Compound  Symmetry  Case  Theory  Remark  Result
MnCo3Si4  R3  -  r2SCAN  -  shear modulus 140 GPa; Young's modulus 349 GPa
K2Cu2HfTe4  P42/mcm  -  r2SCAN  -  bulk modulus 25 GPa
Co7NiSi16  Fm-3m  -  r2SCAN  -  volume 12.5 Å³/atom
Li2Ag8Be5Ge4SiS20  C2  -  HSE06  -  volume 19.4 Å³/atom
PoS  Cccm  -  r2SCAN+rVV10  -  energy above competing phases 21 meV/atom; states at Fermi level 0.12 per eV per atom
La2Ir2Al  C2/c  -  r2SCAN  -  magnetic moment 0.00 μB/atom
Nb10ZnAl4  I4/m  (101) slab  r2SCAN  -  surface energy 2.27 J/m2
Ce4NiSb4  P6_3/mmc  -  r2SCAN  the magnetic order is undecided  largest atomic moment 1.03 μB; magnetisation 0.00 T; size of the spin polarisation at Fermi level 0.00 %; lead of parallel spins over the best other order -1 meV per magnetic atom
NaTi2N3  Cmc21  -  r2SCAN  -  bulk modulus 110 GPa
Hf3Ni6Si8  P4/mmm  -  r2SCAN  -  magnetic moment 0.00 μB/atom
AgCdBeBS4  I-4  Pd-for-Ag substitution (PdAg)  the study of a defect (r2SCAN+rVV10, along one configuration coordinate)  -  room-temperature width of the acceptor's emission band 0.37 eV; defect's Huang-Rhys factor 14.7
Gd12Mg3Al10Si6O48  R-3  -  r2SCAN  -  bulk modulus 169 GPa
KGd3O2NI3  C2/m  -  HSEsol  -  largest atomic moment 6.86 μB; magnetisation 0.00 T; lead of parallel spins over the best other order -4 meV per magnetic atom
Ba2MgIn2Se6  C2/m  -  r2SCAN+rVV10  -  formation energy -1.44 eV/atom
K2LiGdH6  Fm-3m  -  an estimate of Ce³⁺'s light (r2SCAN+U ΔSCF and a learned potential's force constants)  in a strongly distorted host  estimated Stokes shift of Ce³⁺ 0.32 eV; estimated width of each of Ce³⁺'s two emission bands at 300 K 326 meV
Bi2MgTe4  C2/m  -  HSE06 with spin-orbit coupling  -  theoretical band gap 0.42 eV
Ti16N17  P-3m1  -  r2SCAN+rVV10  -  volume 9.5 Å³/atom
Ti2TcO6  P4_2/mnm  -  r2SCAN+U  -  bulk modulus 240 GPa
SrRu2Sb2  I4/mmm  -  r2SCAN  -  volume 22.7 Å³/atom
Te  R-3m  (0001) slab  r2SCAN+D4  -  surface energy 0.31 J/m2
Cs12Ag5BiCuV5Te20Se4  F222  -  r2SCAN+rVV10  -  volume 37.8 Å³/atom
Au2CrAl  I4/mmm  -  r2SCAN  -  energy above competing phases 29 meV/atom; states at Fermi level 0.28 per eV per atom
ZnTi5Nb6O26  P2/m  -  r2SCAN  -  bulk modulus 180 GPa
AgHg2GaTe4  I-42m  -  HSE06+D3  -  magnetic moment 0.00 μB/atom